When monoclinic Mg3Pd4Ga7 in C2/m is calculated with r2SCAN meta-GGA, the Pd 4d electron count per atom (filled states) is 9.3, the occupied Pd 4d band center relative to the Fermi level is -3.87 eV, the Ga 4s electron count per atom (filled states) is 1.2, the occupied Ga 4s band center relative to the Fermi level is -6.63 eV, the Ga 4p electron count per atom (filled states) is 2.3 and the occupied Ga 4p band center relative to the Fermi level is -3.48 eV.
When orthorhombic Zr3AuAl3 in Cmcm is calculated with r2SCAN meta-GGA, the Zr 4d electron count per atom (filled states) is 3.1, the occupied Zr 4d band center relative to the Fermi level is -1.38 eV, the Au 5d electron count per atom (filled states) is 9.5, the occupied Au 5d band center relative to the Fermi level is -5.61 eV, the Al 3p electron count per atom (filled states) is 2.4 and the occupied Al 3p band center relative to the Fermi level is -2.61 eV.
When GaSBr7 in Pc is calculated with r2SCAN+rVV10, the Ga 4s electron count per atom (filled states) is 0.9, the gallium 4s band centre (filled states only, valence band top at zero) is -7.00 eV, the Ga 4p electron count per atom (filled states) is 1.6, the S 3p electron count per atom (filled states) is 3.5, the Br 4p electron count per atom (filled states) is 5.2 and the bromine 4p band centre (filled states only, valence band top at zero) is -1.49 eV.
We ran r2SCAN meta-GGA on monoclinic ScPtAlSi in C2/m and found that its Si 3p electron count per atom (filled states) is 3.0 and its occupied Si 3p band center relative to the Fermi level is -4.56 eV.
When C12H8Ca2O6 in P21/c is calculated with r2SCAN+rVV10, the H 1s electron count per atom (filled states) is 0.6, the hydrogen 1s band centre (filled states only, valence band top at zero) is -5.56 eV, the C 2p electron count per atom (filled states) is 2.7, the carbon 2p band centre (filled states only, valence band top at zero) is -4.87 eV, the O 2p electron count per atom (filled states) is 4.9 and the oxygen 2p band centre (filled states only, valence band top at zero) is -2.73 eV.
When hexagonal Mg15Co in P-6m2 is calculated with r2SCAN meta-GGA, the Co 3d electron count per atom (filled states) is 7.8 and the occupied Co 3d band center relative to the Fermi level is -2.31 eV.
We ran r2SCAN meta-GGA on tetragonal ScHfRh in P4/nmm and found that its Sc 3d electron count per atom (filled states) is 1.8, its occupied Sc 3d band center relative to the Fermi level is -1.73 eV, its Hf 5d electron count per atom (filled states) is 3.0, its occupied Hf 5d band center relative to the Fermi level is -1.99 eV, its Rh 4d electron count per atom (filled states) is 8.4 and its occupied Rh 4d band center relative to the Fermi level is -3.05 eV.
We ran r2SCAN+rVV10 on orthorhombic RbLiBrCl in Cmcm and found that its Rb 4p electron count per atom (filled states) is 6.0, its rubidium 4p band centre (filled states only, valence band top at zero) is -8.72 eV, its Br 4p electron count per atom (filled states) is 5.8, its bromine 4p band centre (filled states only, valence band top at zero) is -0.71 eV, its Cl 3p electron count per atom (filled states) is 5.8 and its chlorine 3p band centre (filled states only, valence band top at zero) is -1.33 eV.
When orthorhombic Ag5Au2Al in Pbam is calculated with r2SCAN meta-GGA, the Ag 4d electron count per atom (filled states) is 9.9, the occupied Ag 4d band center relative to the Fermi level is -4.88 eV, the Au 5d electron count per atom (filled states) is 9.7, the occupied Au 5d band center relative to the Fermi level is -4.82 eV, the Al 3p electron count per atom (filled states) is 2.6 and the occupied Al 3p band center relative to the Fermi level is -3.95 eV.
When tetragonal Nb2Ir9Cu in P4/mmm is calculated with r2SCAN meta-GGA, the Nb 4d electron count per atom (filled states) is 4.1, the occupied Nb 4d band center relative to the Fermi level is -3.63 eV, the Ir 5d electron count per atom (filled states) is 7.9, the occupied Ir 5d band center relative to the Fermi level is -3.41 eV, the Cu 3d electron count per atom (filled states) is 9.7 and the occupied Cu 3d band center relative to the Fermi level is -2.84 eV.
When monoclinic CsRaTaS4 in P21/m is calculated with r2SCAN+rVV10, the Cs 5p electron count per atom (filled states) is 6.0, the cesium 5p band centre (filled states only, valence band top at zero) is -7.19 eV, the Ta 5d electron count per atom (filled states) is 3.7, the S 3p electron count per atom (filled states) is 4.8 and the sulfur 3p band centre (filled states only, valence band top at zero) is -1.54 eV.
When tetragonal La2Pd4GeSi3 in P-4m2 is calculated with r2SCAN meta-GGA, the La 5d electron count per atom (filled states) is 2.2, the occupied La 5d band center relative to the Fermi level is -2.62 eV, the La 4f electron count per atom (filled states) is 0.2, the occupied La 4f band center relative to the Fermi level is -2.11 eV, the Pd 4d electron count per atom (filled states) is 9.2 and the occupied Pd 4d band center relative to the Fermi level is -3.87 eV.